Calculated properties

Experimentally, Ba2SiO4 (Pnma) has a formation enthalpy of -549.03 kcal/mol (298 K). hybrid DFT (HSE06) gives Ba2SiO4 (dibarium silicate) [P2_1/m] a formation energy of -3.04 eV/atom. TM predicts that Cd substituting for Ag (2-fold site) in AgSbS2 [P-1] (1 in 8) (remark: doubtful: it includes the strain energy of another functional's geometry) has a substitution energy of 0.28 eV. MACE-MPA-0+D3(BJ) (machine-learned potential) predicts that Ir incorporated on the Ta sublattice (Ir_Ta) in M'-type yttrium orthotantalate (1 out of 4) has a substitution energy of 9.06 eV. hybrid DFT (HSE06) gives the (11-20) surface of LaYNi4Sn2 [P-6m2] (6.5 Å film) a density of states within about 0.2 eV of the Fermi level of 0.520 states/eV per atom.